Computed values

Q: What does harmonic transition-state theory on optB88-vdW//rev-vdW-DF2 give for the surface reaction CH$_3$C(CH$_2$)CH$_3$_ads → CH$_3$C(CH)CH$_3$_ads + H_ads on RuAl(110), Al/Ru termination (remark: the same calculation in rev-vdW-DF2 missed its lab check on barriers)?
A: The log10 of the forward rate constant in s⁻¹ at 200 °C is 10.4, the log10 of the forward rate constant in s⁻¹ at 300 °C is 10.8, the log10 of the forward rate constant in s⁻¹ at 400 °C is 11.2, the log10 of the reverse rate coefficient in s⁻¹ per surface site at 300 °C, for unit coverages of the reacting species is 9.2 and the common logarithm of the reaction probability per molecule striking the surface from the gas at 300 °C is 0.0.

Q: What does harmonic transition-state theory on rev-vdW-DF2 give for cleavage of hydrogen from surface-bound Ni(CH$_2$CHCH$_2$), with Ni(CH$_2$CHCH) and H both staying adsorbed, on NiAl(100) terminated by aluminum (remark: this method missed its lab check on barriers)?
A: The log10 of the forward rate constant in s⁻¹ at 200 °C is 5.7, the log10 of the forward rate constant in s⁻¹ at 300 °C is 7.0, the log10 of the forward rate constant in s⁻¹ at 400 °C is 7.9 and the log10 of the reverse rate coefficient in s⁻¹ per surface site at 300 °C, for unit coverages of the reacting species is 5.6.

Task: estimate the harmonic transition-state theory on optB88-vdW//rev-vdW-DF2 result for the reaction MoO2Cl2* → MoO2Cl* + Cl* on Mo(321) precovered with 12.6 NH per nm² (1.11 nm² cell) (remark: the same calculation in rev-vdW-DF2 missed its lab check on clean surfaces' barriers; a bond is so stretched that an adsorbate may be little more than its pieces; it may split as it lands; the saddle has no imaginary mode on a rigid slab; may be too fast, as any rise to the separated fragments isn't counted).
Answer: log10 of the forward rate constant in s⁻¹ at 200 °C 12.2, log10 of the forward rate constant in s⁻¹ at 300 °C 12.3 and log10 of the forward rate constant in s⁻¹ at 400 °C 12.3

Task: estimate the harmonic transition-state theory on optB88-vdW//rev-vdW-DF2 result for the reaction IrCl(CO)3* → Ir(CO)3* + Cl* on Ir(111) precovered with 7.8 O per nm² (1.03 nm² cell) (remark: the same calculation in rev-vdW-DF2 missed its lab check on clean surfaces' barriers; may be too fast, as any rise to the separated fragments isn't counted).
Answer: log10 of the forward rate constant in s⁻¹ at 200 °C 4.2, log10 of the forward rate constant in s⁻¹ at 300 °C 5.6, log10 of the forward rate constant in s⁻¹ at 400 °C 6.7 and log₁₀ of the reaction probability per gas-surface collision at 300 °C, without blocking by the layer 0.0

Task: estimate the harmonic transition-state theory on r2SCAN+rVV10//rev-vdW-DF2 result for cleavage of fluorine from surface-bound AlClF$_2$, with AlClF and F both staying adsorbed, on Ni$_2$Al$_3$(10$\bar{1}$1) terminated by aluminum (remark: the same calculation in rev-vdW-DF2 missed its lab check on barriers).
Answer: log10 of the forward rate constant in s⁻¹ at 200 °C 6.5, log10 of the forward rate constant in s⁻¹ at 300 °C 7.7, log10 of the forward rate constant in s⁻¹ at 400 °C 8.6, log10 of the reverse rate coefficient in s⁻¹ per surface site at 300 °C, for unit coverages of the reacting species 11.0 and common logarithm of the reaction probability per molecule striking the surface from the gas at 300 °C 0.0

Task: estimate the harmonic transition-state theory on r2SCAN+rVV10//rev-vdW-DF2 result for the reaction Ru(cymene)(chd)* → Ru(cyclo[CH2CHCHCHCHCH])(cymene)* + H* on Ru(10-15) precovered with 5.9 NH per nm² (1.69 nm² cell, chd: 1,3-cyclohexadiene, cymene: p-cymene) (remark: the same calculation in rev-vdW-DF2 missed its lab check on clean surfaces' barriers; the layer rearranges into a higher form than its reference, and a lower one may exist; an adsorbate's ring lies on the surface, and has nearly left its metal; an adsorbed state may be short-lived; the search may have missed a lower arrangement of the layer; may be too fast, as any rise to the separated fragments isn't counted).
Answer: log10 of the forward rate constant in s⁻¹ at 200 °C 10.5, log10 of the forward rate constant in s⁻¹ at 300 °C 11.0 and log10 of the forward rate constant in s⁻¹ at 400 °C 11.3

Task: estimate the harmonic transition-state theory on optB88-vdW//rev-vdW-DF2 result for the reaction Co(Me-amd)2* + H* → Co(Me-amd)* + HMe-amd* on Si-terminated CoSi2(111) precovered with 8.1 H per nm² (1.49 nm² cell, HMe-amd: N,N'-dimethylacetamidine, Me-amd: N,N'-dimethylacetamidinate) (remark: the same calculation in rev-vdW-DF2 missed its lab check on clean surfaces' barriers; it may split as it lands; the layer has a lower arrangement that the search missed; may be too fast, as any rise to the separated fragments isn't counted).
Answer: log10(k$_f$/s⁻¹) at 200 °C, per site at unit coverages -3.0, log10(k$_f$/s⁻¹) at 300 °C, per site at unit coverages -0.2 and log10(k$_f$/s⁻¹) at 400 °C, per site at unit coverages 1.8

Q: What does harmonic transition-state theory on RPBE//rev-vdW-DF2 give for the reaction Al(dmap)(CH3)2* → Al(dmap)(CH3)* + CH3* on Al/Cu-terminated η2-CuAl(001) (axes b < c < a) (dmap: 1-dimethylamino-2-propoxide)?
A: The log10 of the forward rate constant in s⁻¹ at 200 °C is 9.6, the log10 of the forward rate constant in s⁻¹ at 300 °C is 10.2, the log10 of the forward rate constant in s⁻¹ at 400 °C is 10.7, the log10 of the reverse rate coefficient in s⁻¹ per surface site at 300 °C, for unit coverages of the reacting species is 4.0 and the common logarithm of the reaction probability per molecule striking the surface from the gas at 300 °C is -8.0.